First-principles data

ωB97X-D3(BJ) gives gaseous RuCl(OH)⁻ (quartet, anion of: chloro(hydroxo)ruthenium) a harm. freq. (mode 1/6, ascending) of 100 cm^-1, a harm. freq. (mode 2/6, ascending) of 115 cm^-1, a harm. freq. (mode 3/6, ascending) of 314 cm^-1, a harm. freq. (mode 4/6, ascending) of 528 cm^-1, a harm. freq. (mode 5/6, ascending) of 538 cm^-1 and a harm. freq. (mode 6/6, ascending) of 3903 cm^-1.
r²SCAN on r²SCAN+rVV10 geometries gives a C atom (bonded to 3 H and N; one of 2 alike) of intact adsorbed SiMe3(NMe2) on bare Mo(110) (coverage 0.89 per nm²) (remark: at best metastable, as a reacted form is lower) a Bader charge on C in the ground state of 0.26 e, a Bader charge of C with the core hole (hole charge included) of -0.81 e and an extra electrons in the adsorbate's Bader volumes with the core hole relative to the ground state (overestimate of charge transfer) of 0.46.
r²SCAN-D4//ωB97X-D3(BJ) predicts that gaseous ScOBr (name: bromooxoscandium) (remark: not checked against measurements) has an IP_vert of 9.56 eV, an AIE of 9.25 eV, a VEA of 1.25 eV, an electron affinity E(optimized neutral) − E(optimized anion) of 1.38 eV and an E(neutral) − E(anion) at the anion's equilibrium geometry of 1.42 eV.
transition-state theory on ωB97M-V//r²SCAN+rVV10 predicts that tetrakis(dimethylamido)hafnium adsorbed on a full inhibitor layer of butanal (bound by butanal + H* → C4H9O*; 3.0 per nm²) on hydroxylated monoclinic ZrO2(-111), with 4.5 bridging OH per nm² (1.33 nm² cell, gas at 10 Pa) (remark: not checked against measurements; with estimated vibrations) has a log10 of the equilibrium fractional coverage by the intact molecule at 250 °C, ignoring reactions of -7.3.
r2SCAN meta-GGA gives an O atom (bonded to 1 In and 3 Zn; 2.68 Å from the defect) at an O vacancy holding two H (charge 0; as two H on metals; the missing O was bonded to 3 In and 1 Zn; nearest metals Zn at 1.9 Å, In at 2.1 Å, In at 2.2 Å, In at 2.7 Å and Zn at 3.2 Å) in amorphous indium-zinc oxide (1:1 In:Zn) (remark: such values missed their lab check; a learned potential made the glass) a ¹⁷O quadrupole coupling constant (C_Q) of -1.52 MHz and an EFG asymmetry parameter η of 0.71.
HSE06 hybrid DFT gives O on C's site next to P on Si's site in 4H-SiC (P63mc) (4H polytype, charge +2, spin 1/2, on the hexagonal site of C and the quasi-cubic site of Si, about Cs symmetry, nucleus: C with 4 Si at 1.88 to 1.89 Å, 4.58 Å from the atom with the most spin) an A_iso(¹³C) of 12.0 MHz, an anisotropic ¹³C HFC A_aniso (A∥ = A_iso + 2A_aniso) of 2.06 MHz, a net spin within the atom's Voronoi cell of 0.020 electrons, a net s-electron spin within the atom's projector augmented-wave sphere of 0.002 electrons and a spin-up minus spin-down p occupation in the atom's PAW sphere of 0.011 electrons.
B2GP-PLYP-D3(BJ)//ωB97X-D3(BJ) predicts that the gas-phase ion-pair formation e⁻ + Mo(O)Me → MoO⁺ + CH3⁻ + e⁻ (remark: not checked against measurements; a ground state's spin is unsure) has a thermochemical threshold Eth(0 K) of 10.32 eV.
optB88-vdW//r²SCAN+rVV10 gives the reaction Ru(chd)(CO)3 → C9H7O3Ru* + H* (by C-H scission; Ru(chd)(CO)3 = tricarbonyl(1,3-cyclohexadiene)ruthenium) at a full inhibitor layer of ethanol (bound by EtOH → C2H5O* + ½ H2; 5.7 per nm²), less one molecule per cell, on bare Ru(0001) slab (1.57 nm² cell) (remark: not checked against measurements; an unconfirmed saddle; the inhibitors move aside, over an unknown barrier) a transition-state energy relative to the separated reactants of 0.34 eV, an activation barrier from the adsorbed state of 1.22 eV and an ETS(inhibited) − ETS(uninhibited), each at its best site of 2.48 eV.
r2SCAN meta-GGA gives a Zn atom (bonded to 4 O; 3.26 Å from the defect) at interstitial H (charge -1; as a hydroxyl; nearest metals Zn at 2.4 Å, In at 2.7 Å, In at 2.8 Å, Ga at 2.9 Å and In at 3.1 Å) in amorphous In-Ga-Zn oxide (In:Ga:Zn = 2:2:1) (remark: not checked against measurements; a learned potential made the glass; metals trap two of the electrons, and in HSE06 such forms are almost never as stable as charge +1; without the cell's charged background, about 0.2 eV higher per unit of positive charge; with the core hole its sign may differ) an initial-state Zn 1s core-level binding energy shift relative to the Zn average in the defect-free film of 0.32 eV and a ΔEB(Zn 1s, initial state) with respect to the same site in the defect-free cell of 0.07 eV.
a collision-limit estimate on ωB97M(2)//PBE0-D3(BJ) gives the gas-phase reaction Lu(OiPr)3 → Lu(OiPr)2 + OiPr (remark: not checked against measurements) a common logarithm of an upper bound on the high-pressure-limit rate constant in s⁻¹ at 200 °C of -30.3, a common logarithm of an upper bound on the high-pressure-limit rate constant in s⁻¹ at 300 °C of -21.8 and a common logarithm of an upper bound on the high-pressure-limit rate constant in s⁻¹ at 400 °C of -15.7.
PBE0-D3(BJ)/SMD//B3LYP-D4 gives OH⁻-induced Ge–Ge cleavage of GeH(GeH3)2-GeH3 in water (cluster model for Ge) (3 further explicit waters, etchant at 1 mol/L, direct path with no adduct) (remark: this method missed its lab check; no saddle was found, so a constrained structure stands in for it; in ωB97M-V/SMD it lies below a neighboring minimum, so is no barrier from that side) a free energy of TS1 (forming Ge-O, breaking Ge-Ge) relative to isolated reactants at 25 °C of 98.6 kJ mol⁻¹.
r²SCAN+rVV10 predicts that Y/Ta co-substituted Pca2₁ ZrO2 (Y on 6.25% of cation sites, Ta on 6.25% of cation sites) ((001) film at +2% biaxial strain, one quasi-random Zr28Y2Ta2O64 cell, lowest unconstrained path found for polarization reversal in 32 formula units) (remark: not checked against measurements; the path passes a structure below both polar states; its saddle is one of uniform reversal) has a polarization reversal barrier of 12.1 meV per formula unit.
r2SCAN meta-GGA gives an H atom (neighbours Ga at 1.55 Å (which has 3 O); nearest O at 2.28 and 2.62 Å) at interstitial H (charge -1; as H on metal; nearest metals Ga at 1.6 Å, Ga at 2.4 Å, Ga at 2.6 Å, Ga at 2.9 Å and Ga at 2.9 Å) in amorphous Ga2O3 (remark: such values missed their lab check, which had only other elements; a learned potential made the glass; the structure isn't a minimum in HSE06; usually not the lowest form at this charge) a ²H quadrupolar coupling constant (C_Q) of 0.078 MHz and an EFG asymmetry parameter η of 0.09.
rev-vdW-DF2 on r²SCAN+rVV10 geometries predicts that one Kr atom in amorphous SiOCN network in which 11% of the atoms are hydrogen (simulation cell Si40O40N18C10H14) (at one cell's bottleneck, in a ring of 9 Si, 6 N and 3 O atoms, centred 1.64 Å from the nearest atom of the undisturbed glass, closest contact Kr to H 2.42 Å) (remark: not checked against measurements; the glass is a bond-switching model) has an ETS − E_gas for permeation (TS: highest point of the easiest path through the glass, gas: free-gas reference state) of 1.65 eV and a diffusion activation energy ED (maximum along the most favourable pathway through the glass, measured from the most stable site) of 1.97 eV.
PBE0-D3(BJ)//ωB97X-D3(BJ) gives the gas-phase dissociative electron attachment e⁻ + Ti(C5Me5)(OMe)3 → Ti(OMe)3⁻ + C5Me5 (remark: not checked against measurements) a thermochemical threshold Eth(0 K) of 2.91 eV.
HSE06 hybrid DFT predicts that the polar Pca2₁ phase of Hf0.5Zr0.5O2 with 6.25 cat.% Y and F on 3.12% of anion sites (stress-free, one quasi-random Hf15Zr15Y2O62F2 cell) (remark: not checked against measurements) has a unit-cell parameter a of 5.274 Å, a b of 5.063 Å and a c-axis length of 5.098 Å.
ωB97M-V//ωB97X-D3(BJ) gives the gas-phase ion-pair formation e⁻ + Ti(NH2)3(NMe2) → Ti(NH2)2(NMe2)⁺ + NH2⁻ + e⁻ (remark: not checked against measurements) a thermochemical threshold Eth(0 K) of 9.07 eV.
scalar-relativistic CCSD(T) predicts that a neutral Cl atom interacting with a neutral Rh atom in vacuum (lowest electronic state found, spin-unrestricted) (remark: unlike r2SCAN's) has a net number of unpaired spins at a separation of 0.35 Å of 0.00 and a net number of unpaired spins at a separation of 1 Å of 0.00.
HSE06 hybrid DFT predicts that substitutional Pd (PdSi) in diamond cubic silicon (#227) (charge -1, spin 1/2, about C1 symmetry, nucleus: Si with 4 Si at 2.35 to 2.36 Å, 5.97 Å from the atom with the most spin) (remark: not the lowest state that a search found; the ground state is unsure; the isotropic part lacks core polarization) has a ²⁹Si principal hyperfine coupling constant (smallest in magnitude) of -27.3 MHz, an intermediate-magnitude principal value of the ²⁹Si hyperfine tensor of -28.0 MHz and a ²⁹Si HF tensor principal value Aii (largest in magnitude) of -40.4 MHz.
ωB97X-D3(BJ) gives gaseous ZrFCl⁻ (doublet, anion of: chlorofluorozirconium) (remark: a ground state's spin is unsure) a harm. freq. (mode 1/3, ascending) of 11 cm^-1, a harm. freq. (mode 2/3, ascending) of 318 cm^-1 and a harm. freq. (mode 3/3, ascending) of 559 cm^-1.
r²SCAN-D4//rev-vdW-DF2 gives the sublimation Zr2(acac)2(OiPr)6(s) → Zr2(acac)2(OiPr)6(g) (molecular crystal, space group P-1, 1 formula unit per primitive cell) (remark: the same calculation in rev-vdW-DF2 missed its lab check on differences between like compounds; the volume may be wrong, to judge by measurements) a static sublimation energy without vibrational contributions of 142.5 kJ mol⁻¹, an enthalpy of sublimation at 298 K of 140.8 kJ mol⁻¹ and a van der Waals (D4) contribution to the static-lattice sublimation energy of 106.6 kJ mol⁻¹.
DFT (PBEsol) predicts that w-Al0.67Sc0.33N:La with La at 16.7% of cation sites ((0001) film at -3% biaxial strain, one quasi-random Al24Sc16La8N48 cell, single domain) (remark: not checked against measurements) has an elastic stiffness coefficient c11 (Voigt notation) of 188 GPa, an elastic stiffness coefficient c12 (Voigt notation) of 122 GPa, an elastic stiffness coefficient c13 (Voigt notation) of 113 GPa, an elastic stiffness coefficient c33 (Voigt notation) of 215 GPa and an elastic stiffness coefficient c44 (Voigt notation) of 43 GPa.
DFT (PBEsol) gives polar o-Hf0.5Zr0.5O2 with 12.5% of the cations replaced by Y and 3.12% of the O sites left vacant as compensation ((111) film at 0% biaxial strain, one quasi-random Hf14Zr14Y4O62 cell) (remark: not checked against measurements) a unit-cell parameter a of 5.238 Å, a b of 5.080 Å and a c-axis length of 5.126 Å.
r2SCAN meta-GGA gives Be interstitial in a-Ta2N (relaxed from the largest voids, mean over sites) (remark: not checked against measurements; a learned potential made the glass; the glass settled further at some sites) a solution energy with bulk beryllium as the reference state of -0.22 eV.
CCSD(T)//ωB97X-D3(BJ) gives gaseous RuF3 (name: ruthenium trifluoride) (remark: not checked against measurements; a ground state's spin is unsure) an AIE of 10.69 eV.
r2SCAN meta-GGA predicts that an O atom (bonded to 3 In and 1 Ga; 2.60 Å from the defect) at an O vacancy (charge 0; the missing O was bonded to 2 In and 2 Ga; nearest metals In at 2.1 Å, In at 2.1 Å, Ga at 2.1 Å, Ga at 2.4 Å and In at 3.5 Å) in amorphous In-Ga-Zn oxide (In:Ga:Zn = 3:2:1) (remark: such values missed their lab check; a learned potential made the glass) has a ¹⁷O quadrupole coupling constant (C_Q) of -3.55 MHz and an EFG asymmetry parameter η of 0.34.
rev-vdW-DF2 gives atomic Cl adsorbed on Si-terminated TaSi2(10-12) (remark: this method missed its lab check) an energy of adsorption (negative = exothermic) of -3.62 eV and an E_form using HCl gas and H2 gas as references of -1.35 eV.
HSE06-D3(BJ)//r²SCAN+rVV10 gives the reaction O-H* + GaCl3 → O-GaCl2* + HCl on amorphous Al2O3 with 7.2 OH per 100 Å² of surface (1.11 nm² cell) (remark: not checked against measurements; one patch of a glass that a learned potential made; other bonds change too; the slab has a lower form) a reaction energy to the adsorbed products, relative to the separated reactants of -1.20 eV, an overall reaction energy, separated reactants to separated products of -0.83 eV and a desorption energy of the gaseous by-product of 0.37 eV.
DFT-LDA predicts that wurtzite Zn0.67Mg0.33O with hafnium substituted on 4.17% of cation sites and a compensating cation-vacancy concentration of 4.17% of cation sites (stress-free, one quasi-random Zn28Mg16Hf2O48 cell) (remark: the same calculation in HSE06 missed its lab check) has a calculated VBM–CBM gap (counting any defect levels) of 1.65 eV.
r²SCAN ΔSCF on r²SCAN+rVV10 geometries predicts that a surface Zn atom (bonded to 3 O, and to C of the adsorbate; 1.0 Å below the adsorbate-free surface's top heavy atom) beside reacted InMe3 (split into C2H6In (on O) and CH3 (on Zn)) on hydroxylated (0001) surface of wurtzite ZnO with 5.6 bridging OH groups per nm² (coverage 0.92 per nm²) (remark: its lab check passed, but had no case like this; the slab has an unscreened polarization field; the slab's own field lowers the top's lines by roughly 0.2 eV against the substrate's; its calibration, in a metal, may not carry over; other products may be lower) has a Zn 2p3/2 binding energy (referenced to the vacuum level of the adsorbate-free surface, calibrated to one measured line) of 1024.00 eV.
PBEsol ΔSCF on r²SCAN+rVV10 geometries predicts that an Al atom (bonded to 2 C and Cl, and to O of the surface) of intact adsorbed AlMe2Cl on hydroxylated monoclinic HfO2(-111), with 2.3 terminal OH and 2.3 bridging OH per nm² (coverage 0.76 per nm²) (remark: not checked against measurements) has a ΔEB(Al 2p3/2) relative to gaseous Me2AlCl (reference Al bound to 2 C and Cl) of -2.37 eV.
r²SCAN + Landauer transport predicts that the asymmetric Σ9 [1-10] (5 5 11)//(1 1 13) tilt boundary in face-centered cubic iridium (remark: this method missed its lab check; may not be converged) has a resistance–area product (RA) of 0.567 fΩ m², an average electron reflection coefficient, incident from the (5 5 11) grain of 53.1 %, an average electron reflection coefficient, incident from the (1 1 13) grain of 53.5 % and a Landauer conductance divided by cross-sectional area of 0.9395 ×10¹⁵ S/m².